sarcopside-type Ni3(PO4)2 in P21/c, at 600 K | r2SCAN+U | lattice thermal conductivity 4.2 W/(m K) | isotopically pure lattice thermal conductivity 4.2 W/(m K) | lattice thermal conductivity in 100 nm grains 3.3 W/(m K) | lattice thermal diffusivity 1.2 mm²/s | isochoric heat capacity 3.39 MJ/(m³ K) | heat capacity weighted anharmonic linewidth percent of frequency 3.2
δ-Sb2Te, at 300 K | r2SCAN+rVV10 (remark: Its ground state's k-mesh showed a gap that its calculated bands lack, so these runs had an insulator's smearing and k-points, and their numbers may be far off; metallic, and in good metals electrons carry most of the heat; the lattice part leaves out scattering by electrons, so may be too high) | lattice thermal conductivity (a) 2.5 W/(m K) | lattice thermal conductivity (b) 2.5 W/(m K) | lattice thermal conductivity (c) 0.75 W/(m K)
Nb21S8 in I4/m, at 300 K | DFT-r2SCAN (remark: metallic, and in good metals electrons carry most of the heat; the lattice part leaves out scattering by electrons, so may be too high) | lattice thermal conductivity (a) 5.0 W/(m K) | lattice thermal conductivity (b) 5.0 W/(m K) | lattice thermal conductivity (c) 15 W/(m K)
AgZnGaS3 in Cm, at 300 K | DFT-r2SCAN | lattice thermal conductivity 3.1 W/(m K) | isotopically pure lattice thermal conductivity 3.1 W/(m K) | lattice thermal conductivity in 100 nm grains 1.7 W/(m K) | lattice thermal diffusivity 1.7 mm²/s | isochoric heat capacity 1.80 MJ/(m³ K) | heat capacity weighted anharmonic linewidth percent of frequency 2.8
LiPr2OsO6 in P21/c, at 600 K | DFT-r2SCAN | lattice thermal conductivity 2.0 W/(m K) | isotopically pure lattice thermal conductivity 2.0 W/(m K) | lattice thermal conductivity in 100 nm grains 1.7 W/(m K) | lattice thermal diffusivity 0.64 mm²/s | isochoric heat capacity 3.16 MJ/(m³ K) | heat capacity weighted anharmonic linewidth percent of frequency 7.8
TlAlF4 in C2/c, at 300 K | DFT-r2SCAN | lattice thermal conductivity 2.4 W/(m K) | isotopically pure lattice thermal conductivity 2.4 W/(m K) | lattice thermal conductivity in 100 nm grains 2.4 W/(m K) | lattice thermal diffusivity 0.98 mm²/s | isochoric heat capacity 2.49 MJ/(m³ K) | heat capacity weighted anharmonic linewidth percent of frequency 7.6
MgV2O5 in Cmcm, at 600 K | r2SCAN+U | lattice thermal conductivity (a) 3.8 W/(m K) | lattice thermal conductivity (b) 2.5 W/(m K) | lattice thermal conductivity (c) 3.5 W/(m K)
inverse spinel CuFe2O4 in Imma, at 600 K | r2SCAN+U | lattice thermal conductivity (a) 8.3 W/(m K) | lattice thermal conductivity (b) 8.8 W/(m K) | lattice thermal conductivity (c) 5.3 W/(m K)
SiS in Cmc21, at 600 K | r2SCAN+rVV10 | lattice thermal conductivity (a) 9.1 W/(m K) | lattice thermal conductivity (b) 0.64 W/(m K) | lattice thermal conductivity (c) 7.0 W/(m K)
GeSiTe3 in P-31m, at 300 K | r2SCAN+rVV10 (remark: metallic, and in good metals electrons carry most of the heat; the lattice part leaves out scattering by electrons, so may be too high) | lattice thermal conductivity (a) 3.0 W/(m K) | lattice thermal conductivity (b) 3.0 W/(m K) | lattice thermal conductivity (c) 1.0 W/(m K)
W3MoSe4S4 in P3m1, at 300 K | r2SCAN+rVV10 | lattice thermal conductivity 64 W/(m K) | isotopically pure lattice thermal conductivity 77 W/(m K) | lattice thermal conductivity in 100 nm grains 21 W/(m K) | lattice thermal diffusivity 34 mm²/s | isochoric heat capacity 1.89 MJ/(m³ K) | heat capacity weighted anharmonic linewidth percent of frequency 0.20
Hf2TiNi2Rh2As4 in Pm, at 300 K | DFT-r2SCAN (remark: metallic, and in good metals electrons carry most of the heat; the lattice part leaves out scattering by electrons, so may be too high) | lattice thermal conductivity 4.0 W/(m K) | isotopically pure lattice thermal conductivity 4.0 W/(m K) | lattice thermal conductivity in 100 nm grains 2.5 W/(m K) | lattice thermal diffusivity 1.6 mm²/s | isochoric heat capacity 2.42 MJ/(m³ K) | heat capacity weighted anharmonic linewidth percent of frequency 1.4
Sr3YFeO6 in R-3c, at 600 K | r2SCAN+U | lattice thermal conductivity 2.9 W/(m K) | isotopically pure lattice thermal conductivity 2.9 W/(m K) | lattice thermal conductivity in 100 nm grains 2.5 W/(m K) | lattice thermal diffusivity 1.0 mm²/s | isochoric heat capacity 2.76 MJ/(m³ K) | heat capacity weighted anharmonic linewidth percent of frequency 6.0
Sr2CaTe3 in Immm, at 300 K | r2SCAN+rVV10 | lattice thermal conductivity 7.0 W/(m K) | isotopically pure lattice thermal conductivity 7.2 W/(m K) | lattice thermal conductivity in 100 nm grains 4.5 W/(m K) | lattice thermal diffusivity 6.1 mm²/s | isochoric heat capacity 1.14 MJ/(m³ K) | heat capacity weighted anharmonic linewidth percent of frequency 1.1
Cd2Si2AsP3 in C2, at 300 K | DFT-r2SCAN | lattice thermal conductivity (a) 9.9 W/(m K) | lattice thermal conductivity (b) 10 W/(m K) | lattice thermal conductivity (c) 10 W/(m K)
Tm(SeO3)F in P21/c, at 300 K | DFT-r2SCAN | lattice thermal conductivity 2.8 W/(m K) | isotopically pure lattice thermal conductivity 2.8 W/(m K) | lattice thermal conductivity in 100 nm grains 2.1 W/(m K) | lattice thermal diffusivity 1.1 mm²/s | isochoric heat capacity 2.51 MJ/(m³ K) | heat capacity weighted anharmonic linewidth percent of frequency 2.3
BaGa2Te2S2 in Cccm, at 600 K | r2SCAN+rVV10 | lattice thermal conductivity 0.76 W/(m K) | isotopically pure lattice thermal conductivity 0.76 W/(m K) | lattice thermal conductivity in 100 nm grains 0.67 W/(m K) | lattice thermal diffusivity 0.58 mm²/s | isochoric heat capacity 1.32 MJ/(m³ K) | heat capacity weighted anharmonic linewidth percent of frequency 4.7
double perovskite Sr2YOsO6, at 600 K | DFT-r2SCAN | lattice thermal conductivity (a) 1.9 W/(m K) | lattice thermal conductivity (b) 1.8 W/(m K) | lattice thermal conductivity (c) 1.9 W/(m K)
Ca2Pb in Pnma, at 600 K | DFT-r2SCAN | lattice thermal conductivity 0.67 W/(m K) | isotopically pure lattice thermal conductivity 0.67 W/(m K) | lattice thermal conductivity in 100 nm grains 0.57 W/(m K) | lattice thermal diffusivity 0.53 mm²/s | isochoric heat capacity 1.26 MJ/(m³ K) | heat capacity weighted anharmonic linewidth percent of frequency 5.9
FeIn(BO3)2 in R-3, at 600 K | r2SCAN+U | lattice thermal conductivity 6.7 W/(m K) | isotopically pure lattice thermal conductivity 6.8 W/(m K) | lattice thermal conductivity in 100 nm grains 4.8 W/(m K) | lattice thermal diffusivity 1.8 mm²/s | isochoric heat capacity 3.60 MJ/(m³ K) | heat capacity weighted anharmonic linewidth percent of frequency 2.4
HoPS in Pnma, at 300 K | DFT-r2SCAN | lattice thermal conductivity (a) 7.2 W/(m K) | lattice thermal conductivity (b) 8.7 W/(m K) | lattice thermal conductivity (c) 3.3 W/(m K)
Ca2CdAs2 in Cmc21, at 300 K | r2SCAN+rVV10 | lattice thermal conductivity (a) 2.7 W/(m K) | lattice thermal conductivity (b) 1.5 W/(m K) | lattice thermal conductivity (c) 1.8 W/(m K)
VMoF6 in R-3, at 300 K | r2SCAN+U | lattice thermal conductivity 9.8 W/(m K) | isotopically pure lattice thermal conductivity 9.9 W/(m K) | lattice thermal conductivity in 100 nm grains 7.0 W/(m K) | lattice thermal diffusivity 3.8 mm²/s | isochoric heat capacity 2.59 MJ/(m³ K) | heat capacity weighted anharmonic linewidth percent of frequency 2.4
CoGa2Se4 in I-4, at 600 K | DFT-r2SCAN | lattice thermal conductivity 4.6 W/(m K) | isotopically pure lattice thermal conductivity 4.6 W/(m K) | lattice thermal conductivity in 100 nm grains 2.9 W/(m K) | lattice thermal diffusivity 2.7 mm²/s | isochoric heat capacity 1.71 MJ/(m³ K) | heat capacity weighted anharmonic linewidth percent of frequency 1.5
TbCrTeO6 in P-31c, at 600 K | r2SCAN+U | lattice thermal conductivity (a) 5.7 W/(m K) | lattice thermal conductivity (b) 5.7 W/(m K) | lattice thermal conductivity (c) 4.7 W/(m K)
RbLaSeS in R3m, at 600 K | r2SCAN+rVV10 | lattice thermal conductivity (a) 1.7 W/(m K) | lattice thermal conductivity (b) 1.7 W/(m K) | lattice thermal conductivity (c) 0.91 W/(m K)
BaGa12O19 in P63mc, at 600 K | DFT-r2SCAN | lattice thermal conductivity 2.1 W/(m K) | isotopically pure lattice thermal conductivity 2.1 W/(m K) | lattice thermal conductivity in 100 nm grains 1.9 W/(m K) | lattice thermal diffusivity 0.58 mm²/s | isochoric heat capacity 3.63 MJ/(m³ K) | heat capacity weighted anharmonic linewidth percent of frequency 4.8
h-MnInO3 in P63cm, at 300 K | r2SCAN+U | lattice thermal conductivity (a) 5.0 W/(m K) | lattice thermal conductivity (b) 5.0 W/(m K) | lattice thermal conductivity (c) 7.6 W/(m K)
CsLuSe2 in R-3m, at 300 K | r2SCAN+rVV10 | lattice thermal conductivity (a) 3.2 W/(m K) | lattice thermal conductivity (b) 3.2 W/(m K) | lattice thermal conductivity (c) 2.4 W/(m K)
YScO2Te in P21/m, at 600 K | DFT-r2SCAN | lattice thermal conductivity (a) 2.2 W/(m K) | lattice thermal conductivity (b) 4.3 W/(m K) | lattice thermal conductivity (c) 3.1 W/(m K)
LiErW2O8 in P2/c, at 300 K | DFT-r2SCAN | lattice thermal conductivity (a) 2.3 W/(m K) | lattice thermal conductivity (b) 1.2 W/(m K) | lattice thermal conductivity (c) 1.7 W/(m K)
BiCdSe2Br in Pnma, at 300 K | r2SCAN+rVV10 | lattice thermal conductivity 0.78 W/(m K) | isotopically pure lattice thermal conductivity 0.79 W/(m K) | lattice thermal conductivity in 100 nm grains 0.67 W/(m K) | lattice thermal diffusivity 0.53 mm²/s | isochoric heat capacity 1.49 MJ/(m³ K) | heat capacity weighted anharmonic linewidth percent of frequency 5.3